Calculated properties

amorphous Si3N4 with 4.3 NH2 and 4.3 NH per nm², reaction SiH2I2 → SiH2I* + I*, 1.16 nm² cell; r2SCAN+rVV10 (remark: its edge-sharing tetrahedra may be unusually reactive; one patch of a glass that a learned potential made; the slab has a lower form); length of the new Si-N bond in the product (shorter of two): 1.84 Å; length of the new Si-N bond in the product (longer of two): 1.96 Å
amorphous Si2N2O with 1.7 NH2, 3.4 OH and 3.4 NH per nm², reaction N-H* + Si3H8 → N-SiH2(SiH3)* + SiH4, 1.18 nm² cell; r2SCAN+rVV10 (remark: its edge-sharing tetrahedra may be unusually reactive; one patch of a glass that a learned potential made; the slab has a lower form); length of the new Si-N bond in the product: 1.74 Å
(101) surface of α-cristobalite SiO₂ with a single-silanol density of 4.9 nm⁻², etch step (*O)2SiF2 + NH3(g) → (*O)SiF2(NH2) + *OH (NH3 breaking the Si-O back bond; once the site has reacted with 1 HF), supercell cross-section 1.63 nm²; r2SCAN+rVV10; length of the new Si-N bond in the product: 1.68 Å; length of the new O-H bond in the product: 0.96 Å